DFT results

Ca2As (space group I4/mmm, no. 139), no spin by r2SCAN → E_form -1.12 eV per atom
BaHfP2 (space group R-3m, no. 166) by HSE06 → cell volume per atom 24.5 Å³/atom